DFT results

DFT (LDA) run on Ta2GeSeTe in P3m1 finished: calculated band gap = 0.00 eV
DFT-PBEsol run on SrZnGeSe4 in Ama2 finished: calculated band gap = 1.34 eV
DFT-PBEsol run on Ba2 Ge1 O6 Zr1 in P4/mmm, tetragonal, 33% unlike-species pairs, P4/mmm ordering finished: calculated band gap = 1.72 eV
AK13 run on ordered PbS0.2Te0.8 in R-3m, rhombohedral finished: calculated band gap = 1.55 eV
DFT-PBEsol run on ordered Cd0.375Zn0.625Te in R3m, rhombohedral, at 3 GPa finished: calculated band gap = 0.90 eV
HSEsol+SOC run on ordered Mo1.5W1.5Si in R32, rhombohedral, +2% (0001) biaxial strain, out-of-plane dimension fixed finished: calculated band gap = 0.00 eV
DFT-HSE06 run on Ga5 Lu1 Ni1 in P4/mmm, tetragonal finished: calculated band gap = 0.00 eV
DFT-HSE06 run on ordered In0.75Ga0.25As0.75P0.25 in Cm, monoclinic finished: calculated band gap = 0.78 eV
HSE06+D3(BJ) run on C6H5I2N in P212121, orthorhombic, (010) biaxial strain, ε = +2% finished: calculated band gap = 3.79 eV
HSE06+D3 run on ordered Ga0.75Al0.25Se0.625S0.375 in P3m1, trigonal, at 4 GPa finished: calculated band gap = 1.49 eV
DFT-HSE06 run on kesterite copper zinc silicon sulfide in I-4, tetragonal finished: calculated band gap = 2.98 eV; vs experiment: Cu2ZnSiS4 (α, orthorhombic): band gap = 3.25 eV
GLLB-SC run on As1 B6 N1 P4 in P3m1, trigonal finished: calculated band gap = 0.56 eV
M06-SX run on YCuO3 in R-3c finished: calculated band gap = 0.00 eV
OFR2 run on In3 Ir2 Rh1 Zr3 in P-62m, hexagonal finished: calculated band gap = 0.00 eV
DFT-r2SCAN run on Mg2 N1 Sc1 in R-3m, rhombohedral, lattice parameters set to Mg2InN values finished: calculated band gap = 0.00 eV
AM05 run on Br1 C1 N1 in I4mm, tetragonal, at 4 GPa finished: calculated band gap = 4.10 eV
M11-L run on LiZnAs in P63mc finished: calculated band gap = 1.52 eV; vs experiment: LiZnAs (F-43m): band gap = 1.5 eV (direct)
DFT-HSE06 run on LaAlSe2 in Cm finished: calculated band gap = 0.68 eV
DFT-PBEsol run on Mg1 P1 Rh5 in P4/mmm, tetragonal, lattice parameters set to MgPt5P values finished: calculated band gap = 0.00 eV
GW (G0W0 from HSE06) run on ordered CsBa0.5Sr0.5TeF in P4mm, tetragonal finished: calculated band gap = 2.74 eV
optB88-vdW run on Cu1 Fe2 Zr3 in P4/mmm, tetragonal finished: calculated band gap = 0.00 eV
DFT-PBEsol run on Co4Si5 in I4/mmm finished: calculated band gap = 0.00 eV
DFT-HSE06 run on chalcopyrite copper aluminum ditelluride, (001) biaxial strain, ε = +3% finished: calculated band gap = 2.03 eV; vs experiment: unstrained CuAlTe2 (I-42d): band gap = 2.06 eV
RS-DDH run on Mg3TeSe2 in Immm, -1% biaxial strain in the (010) plane finished: calculated band gap = 1.57 eV